{"compound": "Ba3Mg7Ge4 (barium magnesium germanide)", "space_group": "C2/m", "method": "r2SCAN", "CIELAB lightness L*": 76, "CIELAB a*": 0.00, "CIELAB yellow-blue coordinate b*": -2, "CIELAB chroma C*": 2}
{"compound": "ZrCoAl", "space_group": "P-62m", "method": "r2SCAN", "CIELAB lightness L*": 81, "CIELAB a*": 0.00, "CIELAB yellow-blue coordinate b*": 4, "CIELAB chroma C*": 4}
{"compound": "ZrPtP (zirconium platinum phosphide)", "space_group": "P-6m2", "method": "r2SCAN", "CIELAB lightness L*": 74, "CIELAB a*": 1, "CIELAB yellow-blue coordinate b*": 1, "CIELAB chroma C*": 2}
{"compound": "Mn2Ni3Ge", "space_group": "R-3m", "method": "r2SCAN", "CIELAB lightness L*": 80, "CIELAB a*": -1, "CIELAB yellow-blue coordinate b*": 3, "CIELAB chroma C*": 3}
{"compound": "intermetallic Y5Mg4Al", "space_group": "P4/mmm", "method": "r2SCAN", "CIELAB lightness L*": 78, "CIELAB a*": 1, "CIELAB yellow-blue coordinate b*": -1, "CIELAB chroma C*": 1}
{"compound": "Mg2ZnSi2 (magnesium zinc silicide)", "space_group": "P-1", "method": "r2SCAN", "CIELAB lightness L*": 80, "CIELAB a*": 0.00, "CIELAB yellow-blue coordinate b*": -6, "CIELAB chroma C*": 6}
{"compound": "TiNbAl2", "space_group": "P4/mmm", "method": "r2SCAN", "CIELAB lightness L*": 76, "CIELAB a*": 1, "CIELAB yellow-blue coordinate b*": 1, "CIELAB chroma C*": 1}
{"compound": "intermetallic CaPd4Ga2Al", "space_group": "R-3m", "method": "r2SCAN", "CIELAB lightness L*": 84, "CIELAB a*": -1, "CIELAB yellow-blue coordinate b*": 17, "CIELAB chroma C*": 17}
{"compound": "YbCuSi (ytterbium copper silicide)", "space_group": "P63/mmc", "method": "r2SCAN", "CIELAB lightness L*": 86, "CIELAB a*": -1, "CIELAB yellow-blue coordinate b*": 9, "CIELAB chroma C*": 10}
{"compound": "ZrTiTe (zirconium titanium telluride)", "space_group": "Pnma", "method": "r2SCAN", "CIELAB lightness L*": 78, "CIELAB a*": 0.00, "CIELAB yellow-blue coordinate b*": 1, "CIELAB chroma C*": 1}
{"compound": "intermetallic Y2RhIrGa2", "space_group": "Pmc21", "method": "r2SCAN", "CIELAB lightness L*": 76, "CIELAB a*": -1, "CIELAB yellow-blue coordinate b*": 2, "CIELAB chroma C*": 2}
{"compound": "intermetallic Mg3Pd2Sn", "space_group": "Cmmm", "method": "r2SCAN", "CIELAB lightness L*": 82, "CIELAB a*": -3, "CIELAB yellow-blue coordinate b*": 2, "CIELAB chroma C*": 3}
{"compound": "Y2RuInC", "space_group": "P4/mmm", "method": "r2SCAN", "CIELAB lightness L*": 77, "CIELAB a*": 1, "CIELAB yellow-blue coordinate b*": -5, "CIELAB chroma C*": 5}
{"compound": "Sc2In", "space_group": "P-62m", "method": "r2SCAN", "CIELAB lightness L*": 75, "CIELAB a*": 4, "CIELAB yellow-blue coordinate b*": 5, "CIELAB chroma C*": 6}
{"compound": "intermetallic Ta14WIr", "space_group": "Cmmm", "method": "r2SCAN", "CIELAB lightness L*": 78, "CIELAB a*": 1, "CIELAB yellow-blue coordinate b*": 1, "CIELAB chroma C*": 2}
{"compound": "CaPt2Au4", "space_group": "I4/mmm", "method": "r2SCAN", "CIELAB lightness L*": 77, "CIELAB a*": 5, "CIELAB yellow-blue coordinate b*": 5, "CIELAB chroma C*": 7}
{"compound": "intermetallic NbVMn2", "space_group": "Pmma", "method": "r2SCAN", "CIELAB lightness L*": 76, "CIELAB a*": 1, "CIELAB yellow-blue coordinate b*": -1, "CIELAB chroma C*": 2}
{"compound": "LaBi2O4Se", "space_group": "P4/mmm", "method": "r2SCAN", "CIELAB lightness L*": 48, "CIELAB a*": -3, "CIELAB yellow-blue coordinate b*": -5, "CIELAB chroma C*": 6}
{"compound": "La2Pd4CuSi3", "space_group": "P-4m2", "method": "r2SCAN", "CIELAB lightness L*": 73, "CIELAB a*": 2, "CIELAB yellow-blue coordinate b*": -2, "CIELAB chroma C*": 3}
{"compound": "Ta3MoCo2", "space_group": "Fmm2", "method": "r2SCAN", "CIELAB lightness L*": 82, "CIELAB a*": 0.00, "CIELAB yellow-blue coordinate b*": 3, "CIELAB chroma C*": 3}
{"compound": "intermetallic ScCuSn", "space_group": "P63mc", "method": "r2SCAN", "CIELAB lightness L*": 78, "CIELAB a*": 3, "CIELAB yellow-blue coordinate b*": 7, "CIELAB chroma C*": 8}
{"compound": "LaPd10Pt2", "space_group": "Fmmm", "method": "r2SCAN", "CIELAB lightness L*": 81, "CIELAB a*": 0.00, "CIELAB yellow-blue coordinate b*": 1, "CIELAB chroma C*": 2}
{"compound": "YbB6 (ytterbium boride)", "space_group": "Pm-3m", "method": "r2SCAN", "CIELAB lightness L*": 55, "CIELAB a*": 1, "CIELAB yellow-blue coordinate b*": -12, "CIELAB chroma C*": 12}
{"compound": "Y3Pt2Ge3 (yttrium platinum germanide)", "space_group": "Cmcm", "method": "r2SCAN", "CIELAB lightness L*": 73, "CIELAB a*": 3, "CIELAB yellow-blue coordinate b*": 2, "CIELAB chroma C*": 3}